First-principles data

According to r2SCAN, a (100)-oriented surface of zirconium nickel boride ZrNi₅B₂ in Immm, No. 71 (film thickness 8.4 Å) has a WF of 4.43 eV. At the MS0 level, a (001)-oriented surface of lanthanum iridium boride LaIr₄B₄ in P4₂/n, No. 86 (film thickness 5.9 Å) shows a WF of 4.31 eV. According to r2SCAN, a (001)-oriented surface of titanium tantalum carbide Ti₃Ta₂C₄ in C2/m, No. 12 (film thickness 6.5 Å) has a WF of 3.79 eV. According to PBEsol, a (110)-oriented surface of TiPtCuAl intermetallic in F-43m, No. 216 (film thickness 8.6 Å) has a WF of 4.41 eV. At the r2SCAN+rVV10 level, rock-salt yttrium monoselenide (001) in Fm-3m, No. 225 (film thickness 14.2 Å) shows a WF of 2.83 eV. According to HSE06, Zr₅NO₂ (110) in C2/c, No. 15 (film thickness 9.8 Å) has a WF of 3.12 eV. According to r2SCAN, a (11-20)-oriented surface of barium platinum gallium arsenide Ba₂Pt₆GaAs in R-3m, No. 166 (film thickness 10.0 Å) has a WF of 4.25 eV. At the LDA level, a (101)-oriented surface of OsAl₂ intermetallic in I4/mmm, No. 139 (film thickness 8.9 Å) shows a WF of 4.53 eV.